Calculated properties

rhombohedral Ta-Cr-Co compound Ta2CrCo3 in R-3m
functional: DFT-r2SCAN
number of 5d electrons per tantalum atom in filled states: 4.1
normalized first moment of the occupied Ta 5d projected density of states about EF: -2.61 eV
number of 3d electrons per chromium atom in filled states: 5.2
normalized first moment of the occupied Cr 3d projected density of states about EF: -2.10 eV
number of 3d electrons per cobalt atom in filled states: 7.7
normalized first moment of the occupied Co 3d projected density of states about EF: -2.69 eV